{"compound": "orthorhombic W₇O₁₆", "space_group": "Imm2", "method": "r²SCAN+U", "density [g/cm³]": 9.25, "energy above competing phases [meV/atom]": 59, "states at Fermi level [per eV per atom]": 0.03}
{"compound": "TlScW2O8", "space_group": "P2/c", "method": "r2SCAN", "density [g/cm³]": 7.56, "energy above competing phases [meV/atom]": 14, "cohesive energy [eV/atom]": 6.22}
{"compound": "monoclinic Ni₁₆Si₇PoO₃₂", "space_group": "Cm", "method": "r²SCAN+U", "density [g/cm³]": 5.63, "energy above competing phases [meV/atom]": 65}
{"compound": "orthorhombic LaNiO₃", "space_group": "Pnma", "method": "r2SCAN", "density [g/cm³]": 7.23, "energy above competing phases [meV/atom]": -65, "cohesive energy [eV/atom]": 5.91, "states at Fermi level [per eV per atom]": 0.11, "measured": "LaNiO3 (rhombohedral, R-3c): density = 7.219 g/cm³"}
{"compound": "orthorhombic Ti₂HgN", "space_group": "Cmcm", "method": "r2SCAN", "density [g/cm³]": 9.14, "energy above competing phases [meV/atom]": 51, "cohesive energy [eV/atom]": 4.74, "states at Fermi level [per eV per atom]": 0.78}
{"compound": "tetragonal Mg₄NiRh₆As₆", "space_group": "I-4m2", "method": "r2SCAN", "density [g/cm³]": 7.78, "energy above competing phases [meV/atom]": -2, "cohesive energy [eV/atom]": 4.28, "states at Fermi level [per eV per atom]": 0.36}
{"compound": "tetragonal Li₄HgCdSn₂S₈", "space_group": "P-42m", "method": "r²SCAN+rVV10", "density [g/cm³]": 3.87, "energy above competing phases [meV/atom]": 2, "cohesive energy [eV/atom]": 3.44}
{"compound": "tetragonal HgCdF₄", "space_group": "P4/mmm", "method": "r²SCAN+rVV10", "density [g/cm³]": 8.01, "energy above competing phases [meV/atom]": 6, "cohesive energy [eV/atom]": 3.03}
{"compound": "La16OTe31", "space_group": "Cm", "method": "r2SCAN", "density [g/cm³]": 6.57, "energy above competing phases [meV/atom]": 46, "cohesive energy [eV/atom]": 4.49}
{"compound": "orthorhombic niobium digermanide (NbGe₂)", "space_group": "Fddd", "method": "r2SCAN", "density [g/cm³]": 8.08, "energy above competing phases [meV/atom]": 38, "cohesive energy [eV/atom]": 5.02, "states at Fermi level [per eV per atom]": 0.34, "measured": "NbGe2 (CrSi2 type, P6222): density = 8.2 g/cm³ (x-ray density)"}
{"compound": "orthorhombic Co₅Ni₃B₄", "space_group": "Amm2", "method": "r2SCAN", "density [g/cm³]": 8.30, "energy above competing phases [meV/atom]": 22, "cohesive energy [eV/atom]": 5.40, "states at Fermi level [per eV per atom]": 0.47}
{"compound": "monoclinic Ca₂CoMoO₆", "space_group": "P2₁/c", "method": "r²SCAN+U", "density [g/cm³]": 4.76, "energy above competing phases [meV/atom]": 4}